Computed values

PBEsol predicts that MoWN3F3 (Cm, monoclinic) ((100) biaxial strain, ε = -1.2%) has an a-axis length of 7.831 Å, a unit-cell edge length b of 7.889 Å, a c of 3.896 Å, a calculated density of 5.227 g/cc, an average nearest-neighbor distance of 1.852 Å and a shortest N–neighbor distance in the first coordination shell of 1.703 Å.

HSE06@PBE predicts that bismuth fluoride (BiF3) (Pnma, orthorhombic) ((001) biaxial strain, ε = +2%) has a calculated E_g of 6.64 eV.

HSEsol gives MgGe2HfO5 (P3m1, trigonal) a calculated E_g of 1.78 eV.

AM05 gives magnesium cadmium oxide (Mg3CdO4) (Pm-3m, cubic) ((111) biaxial strain, ε = -1.5%) a strain energy of 5.157 meV per atom and an avg. in-plane stress (+ = tension) of -5.025 GPa.